Simulation summary

Within r²SCAN+rVV10, a free-standing (110) film of 10 cation layers cut from zinc blende (F-43m) AlN (indices based on a 4.4 × 4.4 × 4.4 Å unit cell, 2×2 supercell, coverage of 5 H₂O per 54 Å² on each side) (remark: not checked against measurements) is found to have a CN_eff (cation layer 1 from the surface, two-face average) of 4.1, a CN_eff (cation layer 2 from the surface, two-face average) of 4.0, a CN_eff (cation layer 3 from the surface, two-face average) of 4.0, a CN_eff (cation layer 4 from the surface, two-face average) of 4.0 and a CN_eff (cation layer 5 from the surface, two-face average) of 4.0. Within r²SCAN, a Zn atom (bonded to 4 O; 3.03 Å from the defect) at interstitial H (charge +1; as a hydroxyl; nearest metals Zn at 2.3 Å, Zn at 2.4 Å, In at 2.4 Å, Zn at 2.4 Å and In at 2.8 Å) in amorphous oxide of In and Zn in the atomic ratio 1:2 (remark: such values missed their lab check; a learned potential made the glass; the sign means little, as η is near 1) is found to have a QCC C_Q for Zn-67 of 22.8 MHz and an asymmetry ηQ of the quadrupole coupling tensor of 0.90. aqueous GaCl2(H2O)-AsH2 (before any attack on the bond shown by the dash) was studied in B3LYP-D4/C-PCM, where its Ga–As distance to the leaving group equals 2.421 Å. Within scalar-relativistic r²SCAN, an isolated pair of neutral H and Br atoms (lowest electronic state found, positive if the Br end is positive) is found to have an electric dipole moment μ(r = 1.2 Å) of -0.73 D. Within HSE06, a palladium interstitial in beta-silicon nitride in P6₃/m, #176 (remark: a lower state may be missing; this method missed its lab check on levels) is found to have a no-phonon line energy for electron trapping by the defect in charge state +1 of 4.02 eV, a Franck–Condon shift for electron capture at charge +1 of 1.01 eV, a mean energy of the phonons coupled to electron capture by a center of charge +1 of 65 meV, a classical NMP barrier (e⁻ capture, initial charge state +1) of 2.25 eV, a luminescence band maximum for radiative capture of an electron by the defect with charge +1 of 3.01 eV and an emission FWHM at 300 K for electron capture in charge state +1 of 0.66 eV. the dissociation of adsorbed CH₂CNC into adsorbed CH₂C and CN on the Al-terminated RuAl(100) surface was studied in optB88-vdW//rev-vdW-DF2 (remark: the same calculation in rev-vdW-DF2 missed its lab check), where its energy barrier for the surface reaction from the adsorbed initial state equals 1.28 eV. Within PBEsol on rescaled r²SCAN geometries (VASP), interstitial Cu at the (111) extrinsic stacking fault in germanium (Ge) in Fd3̄m, #227 (charge state +1, relative to its most stable bulk site) (remark: not checked against measurements) is found to have an E_site at d = 1.7 Å from the fault center (next to 6 Ge) of -0.070 eV. HfCl4 adsorbed on a full inhibitor layer of ethanethiol (bound by EtSH → C2H5S* + ½ H2; 6.1 per nm²), less one molecule per cell, on bare W(110) slab (in-plane cell area 1.48 nm², pressure of the gas 10 Pa) was studied in transition-state theory on rev-vdW-DF2//r²SCAN+rVV10 (remark: not checked against measurements; it binds more strongly between the inhibitors; rates may be too high at low temperature; with estimated vibrations), where its log10(θ) at adsorption-desorption equilibrium for the intact molecule, 250 °C, reactions ignored equals -10.1. A free-standing 0.69 nm thick (110) film of Pt in Fm-3m (5 atomic layers, 300 K, current along [001]) was studied in r²SCAN on rescaled PBEsol geometries (remark: not checked against measurements), where its ballistic Landauer conductance per unit width at μ − EF = -0.2 eV equals 14.7 G₀/nm, its ballistic Landauer conductance per unit width at μ − EF = -0.1 eV equals 15.9 G₀/nm, its ballistic Landauer conductance per unit width at μ − EF = +0.1 eV equals 13.2 G₀/nm and its ballistic Landauer conductance per unit width at μ − EF = +0.2 eV equals 11.6 G₀/nm. A pair of nitrogen and oxygen interstitials in rhodium (Rh) in Fm3̄m, #225 (pair at 3.20 Å in a cell of 108 lattice sites, no bridging host atoms, 4 Rh in the first shell of N, 4 in that of O) was studied in RPBE on rescaled r²SCAN geometries (remark: not checked against measurements), where its binding energy of the complex (positive if association is favoured) equals 0.178 eV. Within ωB97M-V/SMD//B3LYP-D4 with 12 explicit outer waters, the ligand exchange [ZrF(H₂O)₇]³⁺ + F⁻ → [ZrF₂(H₂O)₆]²⁺ + H₂O in water (remark: this method missed its lab check; the method's mean absolute error on like measurements is 1.8 log units) is found to have a lg K for complex formation at 25 °C of 8.8 and a standard reaction Gibbs energy at 25 °C of -50.2 kJ/mol. The reaction C (adatom) + Si (top layer) → C (top layer) + Si (adatom) (an adatom's exchange into the top layer) on clean Si₀.₅Ge₀.₅(001)-(2×1) surface of a layer commensurate with the silicon lattice (−2.0% in-plane strain) (lateral cell area of 2.36 nm²) was studied in RPBE//r²SCAN+rVV10 (remark: not checked against measurements; one random arrangement of the alloy), where its activation energy barrier (Ea) equals 0.95 eV and its activation energy of the reverse reaction equals 1.32 eV. Within DD-r²SCAN, a nitrogen–arsenic defect pair (N_{C}–As_{C}) in diamond (carbon) (lowest formation energy configuration for each q) is found to have a donor level (0/+1) above Ev of 3.15 eV, a pressure coefficient of ε(+1/0) − EV of 0 meV/GPa and a linear pressure coefficient of E_CBM − ε(+1/0) of 6 meV/GPa. a 5-layer stack of BN in Ab Ba Cb Ba Ab stacking (stacking order: bottom → top, anions: uppercase) was studied in r²SCAN+rVV10 (remark: not checked against measurements), where its ⟨φ⟩_5 − ⟨φ⟩_4 (layer averages of the electrostatic potential at the atoms, numbered from the lowest layer) equals -22.5 mV and its sheet density of electrons donated by layer 4 to layer 5 above equals 0.17 ×10¹² cm⁻². Within HSE06, a nitrogen–gallium defect pair (N_{O}–Ga_{Zn}) in IGZO (InGaZnO₄) in P2/m, #10 (cations ordered, energetically most favourable configuration at each charge) (remark: the supercell may bias an open shell's anisotropy; its two charges lie on unlike sites or axes; not checked against measurements) is found to have an ε(+1/0) − E_VBM at ΔV/V = -1.5% (hydrostatic) of 1.366 eV, an ε(+1/0) − E_VBM at ΔV/V = +1.5% (hydrostatic) of 1.486 eV, an ε(+1/0) − E_VBM at -2% biaxial (001) strain of 1.564 eV, an ε(+1/0) − E_VBM at +2% biaxial (001) strain of 1.318 eV, a (+1/0) charge transition level above the VBM at -1% strain under uniaxial stress along [100] of 1.443 eV and a (+1/0) charge transition level above the VBM at +1% strain under uniaxial stress along [100] of 1.408 eV. The reaction BuSH → SBu* + H* (by S-H scission; BuSH = butanethiol) on a-Ta₂O₅ with an OH site density of 4.7 sites/nm² (slab cell with a surface area of 1.27 nm²) was studied in rev-vdW-DF2//r²SCAN+rVV10 (remark: not checked against measurements; one patch of a glass that a learned potential made; the slab has a lower form), where its energy of the adsorbed products relative to the separated reactants equals -0.59 eV. Within r²SCAN, an O vacancy in amorphous In-Ga-Zn oxide (In:Ga:Zn = 2:1:3) (remark: a learned potential made the glass; not checked against measurements; the RPA puts such levels lower in energy; leaves out sites that trap nothing; some of its traps are shallow in r2SCAN, and may ionise in a larger cell) is found to have a σ[ε(+2/0)], site-to-site of 0.34 eV, a site-to-site standard deviation of the +2/0 thermodynamic transition level, allowing any energy-lowering hop in each charge state of 0.30 eV and a σ of the (+2/0) transition level over sites, same site for both charge states of 0.27 eV. Within scalar-relativistic CCSD(T), an isolated neutral Mn–Hf atom pair (lowest state found, head-on (180° c.m. scattering), c.m. energies) (remark: not checked against measurements) is found to have a distance of closest approach r0 at E = 300 eV of 0.834 Å. An O atom (bonded to 2 In and 1 Zn; 3.02 Å from the defect) at interstitial H (charge -1; as H on metal; nearest metals Zn at 1.6 Å, In at 2.1 Å, Zn at 2.5 Å, Ga at 2.5 Å and Zn at 3.2 Å) in amorphous indium gallium zinc oxide with an atomic ratio of In:Ga:Zn = 2:1:2 was studied in r²SCAN (remark: such values missed their lab check; a learned potential made the glass; usually not the lowest form at this charge; includes a lasting rearrangement of the glass), where its electric quadrupole coupling constant C_Q of the O-17 nucleus equals 4.07 MHz and its asymmetry ηQ of the quadrupole coupling tensor equals 0.71. Within r²SCAN, an O atom (bonded to 2 Ga and 2 Zn; to 2 Ga and 1 Zn without the defect; 3.34 Å from the defect) at interstitial H (charge +1; as a hydroxyl; nearest metals Zn at 2.4 Å, Ga at 2.6 Å, Ga at 2.6 Å, Zn at 2.8 Å and Zn at 2.8 Å) in amorphous oxide of Ga and Zn in the atomic ratio 5:1 (remark: such values missed their lab check; a learned potential made the glass) is found to have an electric quadrupole coupling constant C_Q of the O-17 nucleus of -1.85 MHz and an asymmetry ηQ of the quadrupole coupling tensor of 0.66. Within r²SCAN+rVV10, the reaction Ni* + F* + Sn(acac)2(g) → Ni(acac)* + SnF(acac)(g) at a top Ni atom (originally bonded to 5 F) on NiF₂ surface with (110) orientation (A = 1.20 nm² per surface cell) (remark: not checked against measurements) is found to have an energy of reaction for ligand uptake of -0.94 eV. Within ωB97X-D3(BJ), gaseous OsO2F⁺ (singlet, cation of: fluorodioxoosmium) is found to have a stockholder (Hirshfeld) charge on Os of 1.07 e, a Hirshfeld charge on each O atom of -0.01 e and a stockholder (Hirshfeld) charge on F of -0.04 e. Within HSE06 on r²SCAN geometries, an O atom (bonded to 1 In and 2 Ga; to 1 In and 3 Ga without the defect; 2.21 Å from the defect) at an O vacancy holding one H (charge +1; as H on metal; the missing O was bonded to 2 In and 1 Ga; nearest metals In at 2.0 Å, In at 2.4 Å, Ga at 2.4 Å, Ga at 3.2 Å and Zn at 3.5 Å) in amorphous indium gallium zinc oxide with an atomic ratio of In:Ga:Zn = 3:1:2 (remark: such values missed their lab check; a learned potential made the glass) is found to have an electric quadrupole coupling constant C_Q of the O-17 nucleus of 3.56 MHz. La-substituted AlN in the layered hexagonal phase, kept flat, with La at 8.33% cation-site occupancy (fully relaxed, single Al₄₄La₄N₄₈ SQS) was studied in HSE06 on r²SCAN+rVV10 geometries (remark: not checked against measurements), where its energy relative to the wurtzite phase equals 268.6 meV per formula unit. Within r²SCAN+rVV10, a free-standing (100) film of 8 cation layers cut from tetragonal (P42/nmc) HfO2 (indexed on a 3.6 × 3.6 × 5.2 Å cell, with 1 × (O added as a peroxide) on each face per 37 Å² cell) (remark: not checked against measurements; it may have no barrier to the lower form; rough, as the bare film leaves this phase; only metastable) is found to have a reaction energy per O added to the bare film as a peroxide from O₂ (negative if favourable) of 0.703 eV. the reaction cyclo[C(CH2CH3)CH2CH2CHCH]* → EtCpH* + H* on Al/Co-terminated CoAl(110) (EtCpH: 1-ethylcyclopentadiene) was studied in rev-vdW-DF2 (remark: this method missed its lab check), where its energy barrier for the surface reaction from the adsorbed initial state equals 0.45 eV. Zinc incorporated on the gallium sublattice in gallium arsenide (GaAs) (defect charge of -1) was studied in r²SCAN (remark: such values missed their lab check; one k-point can split like atoms by about 0.3 eV), where its initial-state contribution to the As 3d XPS binding-energy shift from the pristine crystal, averaged over 4 atoms 2.4 Å from the defect centre equals -0.55 eV. Chromium incorporated on the molybdenum sublattice in 3R-molybdenum disulfide was studied in DD-RSH-CAM (remark: a charge may not be stable; this method missed its lab check), where its lower limit of the stable charge states equals -2 e. The initial uptake of MoCl5 after the inhibitor butanal (100 Pa; a full layer wherever it stays) on clean molybdenum (110) versus OH-terminated amorphous SiO₂ (4.1 OH/nm²) (precursor partial pressure 10 Pa) was studied in transition-state theory on rev-vdW-DF2//r²SCAN+rVV10 (no better than guessing on published processes) (remark: this method missed its lab check on sticking probabilities; first steps on ideal surfaces, not a film's selectivity; one patch of a glass that a learned potential made; the slab has a lower form; this approach missed its lab check on selectivity; uptake on Mo(110) is rough; uptake on SiO2 may be too low), where its log10 of the uptake rate ratio of Mo(110) to SiO₂ at 250 °C equals -4.5. the second intermediate in Ge–O bond cleavage of GeCl₃-OGeH₃ (GeO₂ cluster model) by HF in water (3 further explicit waters, etchant at 1 mol/L, associative path; at this point: adduct) was studied in ωB97M-V/SMD//B3LYP-D4, where its Wiberg index of the scissile Ge–O bond to the leaving group equals 0.45, its IAO partial charge of the central Ge equals 1.32 e, its partial charge on the leaving oxygen from intrinsic atomic orbital analysis equals -0.76 e and its Wiberg bond index of the newly formed Ge–F bond equals 0.50. Within r²SCAN, a free-standing 0.84 nm thick (0001) film of VSi2 in P6222 (4 atomic layers) (remark: magnetic here, unlike the bulk, perhaps spuriously) is found to have a density of states at the Fermi level of 0.331 states/(eV atom). Shear displacement of 1/6[1̄1̄2] across the (111) slip plane in titanium nitride (TiN) in Fm3̄m, #225 was studied in RPBE on r²SCAN geometries (remark: not checked against measurements), where its unstable stacking energy, atoms relaxed only perpendicular to the fault plane equals 1452 mJ/m² and its generalised stacking fault energy at complete slip, with relaxation restricted to the normal direction equals 950 mJ/m².